{"compound": "LaAl₃", "system": "slab model of the (0001) surface, thickness ≈ 9 Å", "method": "PBE+D3(BJ)", "remark": "doubtful", "density of states within about 0.2 eV of the Fermi energy [states/eV per atom]": 0.541}